Computed values

* Ag3Cu (space group P4/nmm), neutral Cu interstitial, 32-atom cell, Cu-rich: PET-OMat-S (machine-learned potential) defect formation energy 2.13 eV
* Y8CTe3S3 (space group R-3m), neutral Te-on-Y antisite (5-fold site), 30-atom cell, from the pure elements: r2SCAN defect formation energy 1.96 eV
* Pd₃S₄ (space group Fd3̄m, cubic), neutral interstitial palladium (Pdᵢ), sulfur-rich, 56 atoms/cell: AM05 (remark: doubtful: it includes the strain energy of another functional's geometry) defect formation energy 1.13 eV
* CoRu₅Sc₆ (space group Immm, orthorhombic), neutral antisite cobalt on the ruthenium sublattice (Co_Ru) (site 2 of 3), 24-atom cell, chemical potentials of the pure elements: r²SCAN+rVV10 defect formation energy 0.60 eV
* GaAu₂Sr₅ (space group Fmmm, orthorhombic), neutral gallium monovacancy (V_Ga), 32-atom cell, chemical potentials of the pure elements: HSE06 (remark: doubtful: it includes the strain energy of another functional's geometry) defect formation energy 1.25 eV
* MoTiCN (space group P6₃mc, hexagonal), neutral nitrogen monovacancy (V_N), 32-atom cell, chemical potentials of the pure elements: r2SCAN defect formation energy 2.32 eV
* AlZnLa (space group Imm2, orthorhombic), neutral lanthanum monovacancy (V_La) (site 1 of 2), 24-atom cell, chemical potentials of the pure elements: HSE06 (remark: doubtful: it includes the strain energy of another functional's geometry) defect formation energy 2.84 eV
* Al₂Ga₃N₂As₃ (space group Cm, monoclinic), neutral gallium monovacancy (V_Ga) (site 3 of 3), 40-atom cell, chemical potentials of the pure elements: HSE06 (remark: doubtful: it includes the strain energy of another functional's geometry) defect formation energy 2.28 eV
* Al₃GaN₃P (space group Cm, monoclinic), neutral gallium monovacancy (V_Ga) (next to 4 N), 32-atom cell, chemical potentials of the pure elements: HSE06 (remark: doubtful: it includes the strain energy of another functional's geometry) defect formation energy 6.15 eV
* TiPdTe4 (space group P-3m1), neutral Ti-on-Pd antisite, 24-atom cell, from the pure elements: rev-vdW-DF2 (remark: doubtful: it includes the strain energy of another functional's geometry) defect formation energy -1.12 eV
* SnAg₂La₅ (space group I4/mcm, tetragonal), neutral lanthanum monovacancy (V_La) (14-fold site), 32-atom cell, chemical potentials of the pure elements: PET-OMAD-S (machine-learned potential) defect formation energy 1.38 eV
* Ta10Ge5Si (space group F222), neutral Ge vacancy (10-fold site), 32-atom cell, from the pure elements: HSE06 (remark: doubtful: it includes the strain energy of another functional's geometry) defect formation energy 3.94 eV
* AlTi₃B₄ (space group Pmmm, orthorhombic), neutral antisite boron on the aluminum sublattice (B_Al), 32-atom cell, chemical potentials of the pure elements: PET-OMAD-S (machine-learned potential) defect formation energy 1.78 eV
* Ga₃B₅N₄As₄ (space group Cm, monoclinic), neutral antisite gallium on the arsenic sublattice (Ga_As) (site 3 of 4), 32-atom cell, chemical potentials of the pure elements: PBEsol defect formation energy 0.97 eV
* CdSn2Te3 (space group I4/mmm), neutral Sn vacancy, 30-atom cell, from the pure elements: PET-OMat-S (machine-learned potential) defect formation energy 0.59 eV
* Ni₄CoFeS₈ (space group I4̄m2, tetragonal), neutral antisite cobalt on the nickel sublattice (Co_Ni), 28-atom cell, chemical potentials of the pure elements: HSE06 (remark: doubtful: it includes the strain energy of another functional's geometry) defect formation energy -0.28 eV